DFT results

| Formula | System | Functional | Remark | Result |
|---|---|---|---|---|
| Ti at the Σ5(001) twist GB in fcc Rh | substituted for Rh, areal solute concentration 2.77 atoms/nm² | r2SCAN | the solute changed the boundary's structure | shortest Ti–Rh interatomic distance 2.60 Å; Bader charge on the titanium solute 1.57 e; increase in normal expansion over the pure, solute-free grain boundary 0.01 Å |
| gaseous cyclopentanone | - | B2GP-PLYP-D3(BJ)//ωB97X-D3(BJ) | - | vertical IP 9.39 eV; adiabatic ionization potential 9.22 eV |
| bare Mo(110) slab | reaction HfCl4 → HfCl4* (between the inhibitors) at a full inhibitor layer of 3-hexyne (bound by hexyne → C6H9* + ½ H2; 3.3 per nm²), less one molecule per cell,, supercell area of 1.54 nm² | rev-vdW-DF2//r²SCAN+rVV10 | not checked against measurements | ΔE_rxn (separated reactants → adsorbed products) -1.67 eV |
| SiHI2(ads) → SiI2(ads) + H(ads) on Si-terminated tetragonal MoSi2(112) | - | harmonic transition-state theory on RPBE//rev-vdW-DF2 | a pose with a barely broken bond is lower | log10 kb (s⁻¹ per site, unit coverages) at 300 °C 6.2 |